DFT results

PET-OMAD-S (machine-learned potential) gives C49 titanium disilicide (remark: without LO-TO splitting) a highest zone-center phonon frequency of 458 cm⁻¹.